First-principles data

formula; symmetry; case; theory; remark; ionization energy [eV]
triclinic BaCuP2O7 (01-1); P-1; O-terminated, with O, Ba and CuPO2 beneath, from the bulk band edges; r²SCAN; -; 6.22
monoclinic SrAg2NiF6 (strontium silver nickel fluoride); P2_1/c; (001) surface, F-terminated, with 2 Ag beneath, from the bulk band edges; r2SCAN+U; -; 6.51
triclinic ordered Hf0.875Zr0.125O2 (100); P-1; terminated by 2 O, with 2 O and Hf2O2 beneath, from the bulk band edges; r²SCAN; -; 6.34
monoclinic Mg2NiTa2O8 (magnesium nickel tantalum oxide); C2/c; (110) surface, O-terminated, with O beneath, from the bulk band edges; r2SCAN+U; -; 7.13
half-Heusler ErPtSb (100); -; ErSb-terminated, with Pt beneath, from the bulk band edges; HSE; 4f levels left out; 3.43
monoclinic RbFeP2O7 (010); P2_1/c; terminated by a half-occupied layer of O, with O, O, O, FePO, P, Rb, O, O, O, O, Rb, P, FePO, O, O, O and 2 O beneath, from the bulk band edges; r2SCAN+U; -; 7.91
cubic NiGaCr4Se8 (nickel gallium chromium selenide); F-43m; (111) surface, terminated by a half-occupied layer of Cr, with Ni beneath, from the bulk band edges; r²SCAN; -; 5.25
rhombohedral ordered Mg0.5Hg0.5S (01-18); R3m; terminated by HgS (out of MgHgS2), with MgHgS2 beneath, from the bulk band edges; HSE; -; 6.56
delafossite AgAlO2 (01-12); R-3m; O-terminated, with AgAl beneath, from the bulk band edges; HSE; -; 6.19
laurionite (Pb(OH)Cl); -; (101) surface, Cl-terminated, with H beneath, from the bulk band edges; r²SCAN; -; 6.29
orthorhombic ZnV2O6 (zinc vanadium oxide); Pbcn; (110) surface, O-terminated, with O and V beneath, from the bulk band edges; HSE; -; 9.52
columbite-type NiV2O6 (100); Pbcn; O-terminated, with V beneath, from the bulk band edges; r2SCAN+U; -; 7.79
Sr2ZnSbN; P21/m; (100) surface, ending in N over 2 Sr, from the bulk band edges; HSE; -; 2.37
cubic Ti-Au-In compound TiAuIn (110); F-43m; TiAuIn-terminated, with TiAuIn beneath, from the bulk band edges; r²SCAN; -; 4.63
triclinic Ba5Ti2N6 (barium titanium nitride); P-1; (001) surface, Ba-terminated, with Ba and BaN beneath, from the bulk band edges; r²SCAN; The ionisation energy lies outside the usual range, so it may be wrong; 1.28
orthorhombic SrBi2Nb2O9 (strontium bismuth niobium oxide); Cmc2_1; (100) surface, terminated by a half-occupied layer of O, with Bi beneath, from the bulk band edges; HSE; -; 8.48